formula; space group; case; functional; remark; ionization energy [eV]
In2Ga3P5 (11-20) surface; R3m; 5.9 Å film; rSCAN; -; 5.59
PbFBr (100) surface; P4/nmm; 4.1 Å film; AM05; -; 6.79
Y2Sc3N5 (010) surface; Immm; 9.4 Å film; PBE; -; 3.31
Hg2Zn2Se2TeS (11-20) surface; R3m; 8.6 Å film; LDA; -; 5.63
3R-MoSSe; -; two-dimensional (2D) nanosheet, 1 layer; rev-vdW-DF2; doubtful; 5.48
CdZnS2; P3m1; (11-20) surface, 7.9 Å film; PBE+D3; -; 6.11
ScAlO3 perovskite (001) surface; -; 4.9 Å film; PBE; -; 6.29
BiAsO4 (001) surface; I41/a; 5.8 Å film; PBE+D3; -; 6.83
NaBiS2 (100) surface; Fdd2; 10.2 Å film; HSE06@PBE; -; 5.35
InGaAlAs3 (010) surface; Imm2; 10.3 Å film; PBE0@PBE; -; 5.69
epsilon-FeSi; P213; (001) surface, 4.4 Å film; PBE; doubtful; 4.72
zinc-blende SiGe; F-43m; (110) surface, 9.9 Å film, hydrogen-capped; HSE06@PBE; -; 4.85
Cd2ZnS3; P3m1; (11-20) surface, 6.1 Å film; HSE06+D3(BJ); -; 6.60
HfZrN2Cl2; R3m; two-dimensional (2D) nanosheet, 1 layer; PBE+D3(BJ); -; 6.65
PtSSe; P21/m; two-dimensional (2D) nanosheet, 3 layers; vdW-DF-cx; -; 5.12
RbSrCO3F; -; (11-20)-oriented slab, about 8 Å thick; LAK; -; 5.65